First-principles data

defect complex V_O + 2 H near the heterointerface of an amorphous HfO2 film on amorphous Al2O3, depth in a-Al2O3 = 0.1 Å, relative to interface 1 by r2SCAN (remark: one site in one model; not checked against measurements) → E_bind (>0 if bound) with respect to 2 separate H_i at 5.8 Å inside a-HfO2, E_F at the a-HfO2 conduction-band minimum 0.29 eV